DFT results

DFT (r2SCAN) run on Cu3GaPt4 in P4/mmm finished: avg. Bader vol. (Pt) = 17.3 Å3, avg. Bader vol. (Cu) = 9.9 Å3, avg. Bader vol. (Ga) = 9.8 Å3